crystal	system	method	remark	quadrupole coupling C_Q of ¹⁷O [MHz]
a-InGaZnO4 (cooling rate 270 K/ps)	O atom (bonded to 1 In, 2 Ga and 1 Zn at 1.91 to 2.20 Å), quenched sample no. 1, free of defects	r²SCAN with semicore states	such values missed their lab check; a learned potential made the glass	0.97